{"compound": "low-cristobalite SiO2(101) (NH2 coverage: 4.9 nm⁻²)", "system": "band of the N-C stretch of CH3 bonded to N (mixed with the N-C stretch of CH2 bonded to C and N; skeletal bend at Hf bonded to five N; the higher in wavenumber of 2 such; one mode per cell) at the reacting site after the step N-H* + Hf(NEtMe)4 → N-Hf(NEtMe)3* + HNEtMe, 1.6 nm² surface cell", "method": "rev-vdW-DF2", "remark": "one of several forms of this termination; the product may have lower forms", "mean length of the bonds involved in the stretch [Å]": 1.462}
{"compound": "tetragonal P42/nmc HfO2 with Sn substituting 37.5% of the cations", "system": "zero stress, one Hf20Sn12O64 special quasirandom structure (SQS)", "method": "r2SCAN+rVV10", "remark": "the tetragonal cell is distorted, and is tetragonal only on average", "mass density ρ [g/cm3]": 9.243, "effective IR-active phonon frequency [1/cm]": 217}
{"compound": "elementary step *Ni(tmeda)Cl2 + *Al(CH3)2 → *Ni(tmeda)Cl + *Al(CH3)2Cl on NiAl(110) (Al/Ni-terminated)", "system": "tmeda: tetramethylethylenediamine", "method": "r2SCAN+rVV10//rev-vdW-DF2", "remark": "this method puts whole depositions too far uphill", "ΔE of reaction with adsorbates at infinite separation [eV]": -0.75}
{"compound": "hydrogenated amorphous silicon, with 10% H (modelled as H12Si108)", "system": "reaction Si-Si + H2O → Si-OH + H-Si of one molecule with one Si-Si bond, at one 2.34 Å bond picked as typical, with the attacked Si bonded to 4 Si, and the leaving Si to 4 Si at angles of 106°, 106° and 109° to the bond", "method": "PBE0-D3(BJ) on r2SCAN+rVV10 geometries", "remark": "a learned potential made the glass; the highest of 2 saddles; a higher saddle may lie on the way", "calculated gamma-point energy gap of the simulation cell at the TS geometry [eV]": 2.17}